First-principles data

formula  system  theory  remark  initial-state In 1s binding-energy shift (relative to its element's mean in the defect-free film) [eV]  initial-state In 1s binding-energy shift (relative to the same atom without the defect) [eV]
amorphous ternary oxide containing indium and zinc in a mole ratio of 2 to 1  In atom (bonded to 5 O; 3.26 Å from the defect) at an O vacancy (charge +2; the missing O was bonded to 1 In and 3 Zn; nearest metals Zn at 1.8 Å, Zn at 2.0 Å, In at 2.7 Å, Zn at 2.7 Å and In at 3.3 Å)  r²SCAN  not checked against measurements; a learned potential made the glass; without the cell's charged background, about 0.2 eV higher per unit of positive charge; with the core hole its sign may differ  -0.10  0.00
amorphous ternary oxide containing indium and gallium in a mole ratio of 2 to 1  In atom (bonded to 4 O; 3.42 Å from the defect) at an O vacancy holding one H (charge +1; as H on metal; the missing O was bonded to 4 In; nearest metals In at 2.1 Å, In at 2.1 Å, In at 2.4 Å, In at 2.5 Å and Ga at 3.4 Å)  r²SCAN  not checked against measurements; a learned potential made the glass; without the cell's charged background, about 0.2 eV higher per unit of positive charge; with the core hole its sign may differ  0.17  0.01